First-principles data

Formula	System	Functional	Remark	Minimum bond distance r_min(Al–Ni) [Å]	Distance from Al to its farthest bonded Ni neighbor [Å]	Al–Al bond length [Å]	Interatomic distance of the Al-N bond (substrate to adsorbate) [Å]
pristine NiAl(110)	surface Al atom (bonded to 6 Ni and Al, and to N of the adsorbate; 0.3 Å above the adsorbate-free surface's top heavy atom; one of 2 alike) beside intact adsorbed Sn(NMe2)4, 1.08 nm⁻² coverage	r2SCAN+rVV10	partly dissociated, with a bond stretched by over 18%	2.49	2.72	2.84	1.98